DFT results

With PBEsol, we obtain for rhombohedral Zn2Ga3AlO8 (R-3m) (ε_biax = +3% in the (0001) plane, all other strains zero) (remark: doubtful: two programs disagree under PBEsol) an energy difference ΔE with respect to the unstrained lattice of 24.56 meV atom⁻¹.